Simulation summary

With r²SCAN+rVV10, we obtain for Fd-3m Lu$_2$Sn$_2$O$_7$(110)/Fm-3m PbSe(110) a work of separation W$_{sep}$ of 0.66 J/m², a shortest interatomic distance across the interface of 2.21 Å and a dipole-induced potential shift at the interface of -0.06 eV.

Calculations on P6$_3$/mmc Cr$_2$AlC(0001)/P6$_3$/mmc MnAs(10-10) with r²SCAN+rVV10 yield a shortest interatomic distance across the interface of 2.34 Å.

Calculations on P6$_3$mc ZnO(10-10)/I-42d CdGeAs$_2$(100) with r²SCAN+rVV10 with HSE06 band edges yield a valence-band offset (ZnO minus CdGeAs$_2$) of -2.12 eV and a conduction-band offset (ZnO minus CdGeAs$_2$) of -0.06 eV.

Calculations on the W(110)/LaScO$_3$(100) interface with r²SCAN+rVV10 (remark: this method failed a lab check: a work of adhesion's change between two substrates) yield a work of separation W$_{sep}$ of 2.05 J/m², a work of adhesion (limited to the metal's work of cohesion) of 2.05 J/m² and a wetting angle θ of 118 deg.

Calculations on Si(110) with a HfSi$_2$ overlayer, with interfacial Mo with r²SCAN with HSE06 band edges (remark: this method failed its lab check) yield an n-type SBH of 0.53 eV and a p-type SBH of 0.58 eV.

Calculations on Mg(0001) on Ta2C(01−12) (anti-CdI2 structure) with r²SCAN+rVV10 yield a work of separation W$_{sep}$ of 2.62 J/m², a work of adhesion (limited to the metal's work of cohesion) of 1.33 J/m², a wetting angle θ of 0 deg and an equilibrium interface separation d$_{eq}$ of 1.90 Å.

With a dielectric-dependent hybrid+SOC, we obtain for the β-Ga$_2$O$_3$–β-AlGaO$_3$ heterointerface, coherently strained to (−201)-oriented β-AlIn$_{0.25}$Ga$_{0.75}$O$_3$ a conduction-band offset (β-AlGaO$_3$ minus β-Ga$_2$O$_3$) of 0.855 eV, a computed band gap E$_g$ of β-Ga$_2$O$_3$ of 5.101 eV and a computed band gap E$_g$ of β-AlGaO$_3$ of 6.120 eV.

Calculations on P2$_1$3 FeSi(110)/F-43m TaRuSb(110) with r²SCAN+rVV10 with HSE06 band edges yield a valence-band offset (FeSi minus TaRuSb) of 0.30 eV and a conduction-band offset (FeSi minus TaRuSb) of 0.51 eV.